DFT results

the reaction Ir(CH3C(O)CC(CH3)O)(C2H4)2* → Ir(C2H4)2* + CH3C(O)CC(CH3)O* on Ir(111) by RPBE//rev-vdW-DF2 (remark: this method puts whole depositions too far uphill) -> energy change of the surface reaction, each species adsorbed on its own -0.72 eV
CH3C(CH)N + O → CH2C(CH)N + OH reaction with all species adsorbed on Mo(111) by optB88-vdW//rev-vdW-DF2 (remark: not checked against measurements) -> energy change of the surface reaction, each species adsorbed on its own 0.80 eV
Al(Me-amd)(C2H5)(a) → Al(C2H5)(a) + Me-amd(a) over CoAl(110) with Al/Co termination, Me-amd: N,N'-dimethylacetamidinate by rev-vdW-DF2 (remark: this method puts whole depositions too far uphill) -> energy change of the surface reaction, each species adsorbed on its own -0.19 eV
reaction AlF* → Al* + F* on the Al/Rh-terminated RhAl(110) surface by rev-vdW-DF2 (remark: this method puts whole depositions too far uphill) -> energy change of the surface reaction, each species adsorbed on its own 1.41 eV
H2O* + O* → 2 OH* on the Ru(10-11) surface by rev-vdW-DF2 (remark: not checked against measurements) -> energy change of the surface reaction, each species adsorbed on its own -0.23 eV
reaction SiH2I2* → SiH2I* + I* on Si-terminated ZrSi2(021) (axes c < a < b) by RPBE//rev-vdW-DF2 (remark: not checked against measurements) -> energy change of the surface reaction, each species adsorbed on its own -1.76 eV
the reaction Rh(CH3)(CO)2* → Rh(CO)2* + CH3* on Rh(111) by rev-vdW-DF2 (remark: this method puts whole depositions too far uphill) -> energy change of the surface reaction, each species adsorbed on its own -0.12 eV
the reaction CH3CH2CH2* → CH3CH2CH* + H* on Co/Si-terminated CoSi(100) by RPBE//rev-vdW-DF2 (remark: not checked against measurements) -> energy change of the surface reaction, each species adsorbed on its own 0.40 eV
SiCl2F2* → SiCl2F* + F* on Ru/Si-terminated RuSi(110) with the CsCl structure by RPBE//rev-vdW-DF2 (remark: not checked against measurements) -> energy change of the surface reaction, each species adsorbed on its own -0.30 eV
hydroxylated monoclinic HfO2(001), with 7.6 bridging OH per nm², reaction O-H* + O-Hf(NEtMe)3* → (O)2Hf(NEtMe)2* + HNEtMe (later ligand exchange; following O-H* + Hf(NEtMe)4 → O-Hf(NEtMe)3* + HNEtMe; the grafted Hf is bonded to two O and one OH of the surface), 1.06 nm² cell by HSE06-D3(BJ)//r²SCAN+rVV10 (remark: not checked against measurements) -> net reaction energy to the desorbed, separated products 0.44 eV, reaction energy to the separated products at the best site found 0.35 eV, ΔE_rxn (adsorbed products, before desorption) -0.80 eV, energy needed to release the adsorbed product into the gas phase 1.23 eV
the reaction SiI2* → SiI* + I* on Si-terminated tetragonal WSi2(112) by rev-vdW-DF2 (remark: not checked against measurements; a pose with a barely broken bond is lower) -> energy change of the surface reaction, each species adsorbed on its own -0.32 eV
elementary step cyclo[CH2CH2CHCHCH2CHCHCH]* → cyclo[CCH2CH2CHCHCHCH2CH]* + H* on the Al/Ir-terminated IrAl(110) surface by rev-vdW-DF2 (remark: not checked against measurements) -> energy change of the surface reaction, each species adsorbed on its own -0.26 eV
a-Si:H with C_H = 10 at.% (simulation cell: H12Si108), reaction Si-Si + HF → Si-F + H-Si of one molecule with one Si-Si bond, lowest value found among bonds of this type by r²SCAN on r²SCAN+rVV10 geometries (remark: the same calculation in r2SCAN+rVV10 missed its lab check on reaction energies; a learned potential made the glass; some cells of the glass have a lower form) -> overall reaction energy from the free gas molecule and guest-free glass to the product (negative if downhill) -2.18 eV
elementary step RuO3(OH)* + * → RuO4* + H* on RuAl(100) with Al termination by r²SCAN+rVV10//rev-vdW-DF2 (remark: this method puts whole depositions too far uphill; the surface itself rearranges) -> energy change of the surface reaction, each species adsorbed on its own 0.68 eV
B-doped silica glass with B/Si = 4/15 (simulated as Si30B8O72), reaction B-O + H2O → B-OH + H-O of one molecule with one B-O bond, lowest value found among bonds of this type by rev-vdW-DF2 on r²SCAN+rVV10 geometries (remark: the same calculation in r2SCAN+rVV10 missed its lab check on reaction energies; the glass is a bond-switching model) -> overall reaction energy from the free gas molecule and guest-free glass to the product (negative if downhill) -0.82 eV
dissociation of adsorbed CH3C(O)CHC(CH2)O to adsorbed CH3C(O)CHCCH2 and O on Sc/Si-terminated ScSi(010) (unit cell with c < a < b) by optB88-vdW//rev-vdW-DF2 (remark: not checked against measurements; the program warned about an electronic state) -> energy change of the surface reaction, each species adsorbed on its own -0.17 eV
a-WO3 surface (4.1 OH nm⁻²) representing the native oxide of tungsten, reaction Mo(C6H6)2 → C12H11Mo* + H* (by C-H scission), 1.46 nm² of surface per supercell by HSE06-D3(BJ)//r²SCAN+rVV10 (remark: not checked against measurements; a structure isn't fully relaxed; its electronic state is in doubt; one patch of a glass that a learned potential made; the path was followed in a higher electronic state) -> energy of the adsorbed products relative to the separated reactants -0.46 eV
CHCCHCC(ads) → CCCHCC(ads) + H(ads) on NiAl(110) with mixed Al/Ni termination by optB88-vdW//rev-vdW-DF2 (remark: not checked against measurements) -> energy change of the surface reaction, each species adsorbed on its own 0.33 eV
amorphous SiO2 after drying, with exposed, strained Si and a free OH coverage of 1.4 per nm², reaction PCl3 → PCl2* + Cl* (opening one of the surface's Si-O bonds), 1.45 nm² of surface per supercell by r²SCAN+rVV10 (remark: not checked against measurements; one patch of a glass that a learned potential made; the slab has a lower form) -> energy of the adsorbed products relative to the separated reactants -1.72 eV
Ta(CH3)2Cl2(ads) → Ta(CH3)Cl2(ads) + CH3(ads) on TaSi2(10-12) with Si termination by optB88-vdW//rev-vdW-DF2 (remark: this method puts whole depositions too far uphill; the surface itself rearranges) -> energy change of the surface reaction, each species adsorbed on its own -1.23 eV
Si(100)-(2×1):H with one H per dimer atom, reaction [C4H9O3P]H* + MoCl5 → [C4H9O3P]MoCl4* + HCl at a full inhibitor layer of butylphosphonic acid (bound by BuPO3H2 + H* → PC4H10O3* + H2; 5.1 per nm²), 1.18 nm² of surface per supercell by optB88-vdW//r²SCAN+rVV10 (remark: not checked against measurements; a chelated product may be lower; the separated products may be too high) -> reaction energy including product desorption, relative to the separated reactants 1.59 eV
loss of a C atom from CH2CC(C)CHCHC* to the Ni/Si-terminated NiSi(111) surface, leaving CH2CCCHCHC* + C* by optB88-vdW//rev-vdW-DF2 (remark: not checked against measurements; the surface itself rearranges) -> energy change of the surface reaction, each species adsorbed on its own 0.20 eV
W(110) (clean surface), reaction [CH3S]* + HfCl4 → Cl* + [CH3S]HfCl3 at a full inhibitor layer of methanethiol (bound by MeSH → CH3S* + ½ H2; 8.1 per nm²), less one molecule per cell,, 1.48 nm² of surface per supercell by rev-vdW-DF2//r²SCAN+rVV10 (remark: not checked against measurements; the reference layer relaxed to a lower form) -> reaction energy including product desorption, relative to the separated reactants 1.01 eV
dissociation of adsorbed CH3Cl into adsorbed CH3 and an adsorbed Cl atom on Ni-terminated δ-Ni2Si(100) (axes b < a < c) by RPBE//rev-vdW-DF2 (remark: not checked against measurements) -> energy change of the surface reaction, each species adsorbed on its own -0.85 eV
the reaction Al(CH3)3Cl* → Al(CH3)3* + Cl* on Al/Sc-terminated Al3Sc(111) by optB88-vdW//rev-vdW-DF2 (remark: this method puts whole depositions too far uphill; an adsorbate has partly split) -> energy change of the surface reaction, each species adsorbed on its own -0.36 eV
the reaction CH2NC(CH3)NC* → CHNC(CH3)NC* + H* on Ni(111) by RPBE//rev-vdW-DF2 (remark: not checked against measurements) -> energy change of the surface reaction, each species adsorbed on its own -0.06 eV
reaction AlF* → Al* + F* on Al-terminated γ-TiAl(110) by rev-vdW-DF2 (remark: this method puts whole depositions too far uphill) -> energy change of the surface reaction, each species adsorbed on its own 0.82 eV
Co(0001) with 7.1 Cl/nm² on the terrace, etch step *CoCl + *Cl → CoCl2(g) (the Co is an adatom, and takes Cl from the terrace), periodic surface cell, 0.84 nm² in area by RPBE//r²SCAN+rVV10 (remark: not checked against measurements) -> energy change to the adsorbed product in its lowest-energy binding mode found -0.21 eV
the reaction CH2CHCH* → CHCHCH* + H* on N/Ti-terminated TiN(100) by optB88-vdW//rev-vdW-DF2 (remark: not checked against measurements) -> energy change of the surface reaction, each species adsorbed on its own 0.94 eV
breakup of surface-bound SiHI2 into surface-bound SiHI and I fragments on (021)-oriented, Si-terminated C49 TiSi2 (crystal axes chosen so that a < c < b) by rev-vdW-DF2 (remark: not checked against measurements; the surface itself rearranges) -> energy change of the surface reaction, each species adsorbed on its own -0.50 eV
4H-SiC(000-1) that is otherwise covered with H, reaction BH2* → BH* + H* (decomposition of an adsorbed fragment; the group's H moves to a surface C atom that is two bonds from its site) at two neighbouring top atoms (C-BH2 and bare C), slab model with a 0.98 nm² lateral cell by RPBE//r²SCAN+rVV10 (remark: not checked against measurements) -> reaction energy (negative = exothermic) 0.02 eV
a-InGaZnO4 with an OH site density of 6.9 sites/nm², reaction OH* + aniline → NHPh* + H2O, 1.16 nm² of surface per supercell by rev-vdW-DF2//r²SCAN+rVV10 (remark: not checked against measurements; one patch of a glass that a learned potential made; other bonds change too; the slab has a lower form) -> reaction energy including product desorption, relative to the separated reactants 0.36 eV, energy cost of desorbing the volatile by-product 0.91 eV